Computed values

At the DFT-HSE06 level, neutral interstitial fluorine in orthorhombic MnCs2Se2 (space group Ibam, No. 72) (30-site supercell) (remark: not the ground state) shows a calculated widest gap near the Fermi level of 1.982 eV, a calculated gap between filled and empty levels of 0.697 eV, a net spin moment of the cell of 29 μB and a largest spin moment on one atom of 4.474 μB.
At the r²SCAN+D3(BJ) level, titanium incorporated on the bismuth sublattice in hexagonal Bi2Ge3O9 (space group P6_3/m, No. 176) (1 in every 4 substituted) shows a net spin moment of the cell of 1 μB and a largest spin moment on one atom of 0.682 μB.
According to DFT-HSE06, sulfur incorporated on the arsenic sublattice (next to 2 Al and 2 Ga) in tetragonal AlGa3As4 (space group P-4m2, No. 115) (1 in every 16 substituted) has a calculated widest gap near the Fermi level of 1.377 eV and a calculated gap between filled and empty levels of 0.000 eV. Measurements on Ga0.75Al0.25As (alloy, F-43m) find a band gap of 1.81 eV (film, 300 K, direct, reflectivity).
At the SevenNet-l3i5 (machine-learned potential) level, the (001) surface plane of tetragonal VTi4N4 (space group I4/m, No. 87) (8.4 Å thick layer) shows a surface energy of 1.7 J/m2.
According to DFT-r2SCAN, the (11-20) surface plane of rhombohedral Bi2CuCs5 (space group R-3m, No. 166) (9.7 Å thick layer) has a surface energy of 0.3 J/m2.
At the DFT (LDA) level, a neutral cobalt-on-tantalum antisite in triple perovskite barium cobalt tantalate (30-atom cell, chemical potentials of the pure elements) (remark: doubtful: it includes the strain energy of another functional's geometry) shows a defect formation energy of 8.1 eV.
According to HSEsol+SOC, the (100) surface of HfGeSe (space group P4/nmm) (3.7 Å film) has a calculated band gap of 0.0 eV.
According to DFT-r2SCAN, arsenic incorporated on the nickel sublattice in B20 nickel monosilicide (1 in every 16 substituted) has a lattice constant a of 4.544 Å, a mean distance from the doped site to its 7 nearest neighbours of 2.558 Å and a change in volume per atom of 4.559 %.
According to r²SCAN+rVV10, tetragonal MnTa2 (space group I4/mmm, No. 139) has a density of states within about 0.2 eV of the Fermi level of 0.343 states/eV per atom and a mean Fermi velocity of 6.587 10⁵ m/s.
According to mTASK, the (001) surface plane of tetragonal dizirconium silicide (space group I4/mmm, No. 139) (7.6 Å thick layer) has a density of states within about 0.2 eV of the Fermi level of 0.912 states/eV per atom.
At the DFT-PBEsol level, gallium incorporated on the silicon sublattice in hexagonal Co3ZrSi2 (space group P6/mmm, No. 191) (1 in every 12 substituted) shows a density of states within about 0.4 eV of the Fermi level of 0.682 states/eV per atom.
At the DFT-r2SCAN level, nitrogen incorporated on the oxygen sublattice in monoclinic AgRbO2 (space group C2/c, No. 15) (1 in every 16 substituted) shows a substitution energy of 3.6 eV.